Calculated properties

According to r2SCAN+D3(BJ)-ATM, the (100) surface of Ti$_2$TaGe$_2$ (No. 127) (6.8 Å thick film) has an electron work function of 4.17 eV.

At the LDA level, CaTi$_2$In$_4$ (No. 139) shows an average DOS within approximately ±0.4 eV of the Fermi level of 0.814 states/eV per atom.

According to HSE12, ZrHf$_2$Se (No. 63) has a computed E$_{gap}$ of 0.00 eV.

According to EV93, Fe$_2$Co$_3$Pt$_4$ (No. 12) has a net spin moment of 1.43 μB per atom.

According to LDA, the (110) surface of Ag$_3$CuAl$_2$ (No. 99) (4.3 Å thick film) (remark: doubtful) has an average DOS within approximately ±0.2 eV of the Fermi level of 0.437 states/eV per atom.

According to HSE06, CsInBr$_3$ (No. 2) has a computed minimum direct band gap of 3.717 eV.

According to r2SCAN, CaP4 (P21/c) has a heat of formation of -0.60 eV atom⁻¹.

According to MACE-MPA-0 (machine-learned potential), the (100) surface of HfTa2Al2 (P4/mbm) (10.7 Å film) has a specific surface energy of 2.18 J m⁻².

At the PBEsol level, a neutral copper vacancy in BaCuBi (No. 194) (24-atom supercell, referenced to the pure elements) shows an energy of formation of 0.01 eV.

According to r2SCAN, the (001) surface of TiGa2 (I41/amd) (18.1 Å film) has an average DOS within approximately ±0.2 eV of the Fermi level of 0.372 states/eV per atom.

According to HSE06, the (110) surface of Ga$_2$AsBi (No. 122) (10.6 Å thick film) has a computed minimum direct band gap of 0.982 eV.

At the optB88-vdW level, a gold atom occupying an iridium lattice site in V$_2$Ru$_3$Ir$_3$ (No. 187) (1 out of 9) (remark: doubtful: it includes the strain energy of another functional's geometry) shows a ΔE$_{sub}$ of 1.13 eV.

At the WC level, Nb$_3$B$_4$ (No. 71) shows a computed E$_{gap}$ of 0.00 eV. Experimentally, it has a band gap of 0 eV (metallic, no gap).

At the r2SCAN level, a neutral arsenic vacancy (site 2 of 5) in Ga$_6$As$_5$Sb (No. 156) (simulation box of 36 atoms) shows an avg. 1NN radial relaxation around the defect (+ outward, − inward) of -0.298 Å and a maximum atomic displacement in the host lattice of 0.317 Å.

At the HSE12s level, Ti$_2$Ta$_3$Si$_4$ (No. 14) shows a computed E$_{gap}$ of 0.00 eV.

According to rVV10, a neutral F interstitial in W2V2S5Se3 (P3m1) (36-atom cell, from the pure elements) has an energy of formation of -1.67 eV.

At the r2SCAN level, monoclinic Br6 K1 Rb5 (Cm) shows a volume per atom of 40.6 Å3/atom.

According to PBEsol, a neutral phosphorus vacancy (site 3 of 3) in GaAl$_5$P$_3$As$_3$ (No. 25) (24-atom supercell, referenced to the pure elements) has an energy of formation of 3.35 eV.

At the MACE-MPA-0 (machine-learned potential) level, Zn$_4$HfSn$_3$O$_{12}$ (No. 2) shows a heat of formation of -1.92 eV atom⁻¹.

At the r2SCAN+SOC level, Mg2Zn3S3Te2 (R3m) (remark: doubtful: it includes the strain energy of another functional's geometry) shows a heat of formation of -1.03 eV atom⁻¹.

At the PET-MAD-S 1.6 (machine-learned potential) level, a neutral indium-on-magnesium antisite (site 5 of 5) in ordered Mg$_3$In$_{0.75}$Ga$_{0.25}$ (No. 123) (32-atom supercell, referenced to the pure elements) shows an energy of formation of -0.12 eV.

According to r2SCAN, PdNi2Ge2 (Pm) has a volume per atom of 13.4 Å3/atom.

At the PBEsol level, AuCoS$_2$ (No. 13) shows a G$_H$ of 46.40 GPa, a Hill-averaged Young's modulus of 124.1 GPa, a Poisson's ratio (Voigt–Reuss–Hill average) of 0.338, a longitudinal sound velocity v$_l$ (polycrystalline) of 4.777 km s⁻¹, a v$_t$ (polycrystal) of 2.364 km s⁻¹ and an elastic Debye temperature θ$_D$ of 313.5 K.

At the PET-MAD-S 1.6 (machine-learned potential) level, Au$_5$Ga$_2$SnPb (No. 8) shows a heat of formation of -0.12 eV atom⁻¹.

At the mBEEF level, the (110) surface of Cu$_2$AlTeSe$_2$ (No. 36) (11.9 Å thick film) shows an electron work function of 5.58 eV.

At the r2SCAN+D3(BJ) level, the (110) surface of Al$_2$CS (No. 122) (7.1 Å thick film) shows an ionization potential (IP) of 5.34 eV.

According to PET-OMAD-S (machine-learned potential), a phosphorus atom occupying an arsenic lattice site in Sc$_5$Co$_2$As (No. 69) (1 out of 4) has a ΔE$_{sub}$ of -0.14 eV.

According to HSE06, a phosphorus atom occupying a selenium lattice site in tricobalt tetraselenide (No. 141) (1 out of 16) (remark: doubtful: the cells may be in different spin or electronic states, so their differences needn't come from the stated change) has an average DOS within approximately ±0.4 eV of the Fermi level of 0.454 states/eV per atom.

According to LDA, the (001) surface of Pt4Ag (C2/m) (17.9 Å film) has an electron work function of 6.10 eV.

According to MS-B86bl, the (010) surface of CeIrSb (No. 62) (6.8 Å thick film) (remark: doubtful: the gap is so narrow that the bands may be crossed or inverted) has a computed E$_{gap}$ of 0.06 eV.

At the PBEsol level, an yttrium atom occupying a calcium lattice site in β-CaB$_2$H$_8$ (No. 84) (1 out of 4) shows a computed widest band gap in the vicinity of the Fermi level of 4.104 eV and a computed E$_{gap}$ (HOMO-LUMO) of 0.000 eV.

According to PBEsol+DMFT, an oxygen atom occupying a fluorine lattice site (next to 1 V) in Cs$_2$VF$_4$ (No. 139) (1 out of 20) (remark: not the ground state) has a largest screened d-shell local moment in the paramagnetic phase of 2.963 Bohr magnetons and a maximum equal-time d-shell moment of 2.999 Bohr magnetons.